Computed values

crystal & space group & method & remark & mixing energy relative to SnSe and SnS in the Fm-3m structure [meV/atom] \\
\hline
ordered SnSe$_{0.75}$S$_{0.25}$ & Pm-3m, cubic & DFT (LDA) & doubtful: it includes the strain energy of another functional's geometry & 10.10 \\
ordered SnSe$_{0.5}$S$_{0.5}$ & P4/mmm, tetragonal & DFT-HSE06 & doubtful: it includes the strain energy of another functional's geometry & 14.28 \\